Compound & Symmetry & Method & Computed band gap [eV] \\
\hline
trigonal Y2Cu2GeSn & P3m1 & SCAN & 0.00 \\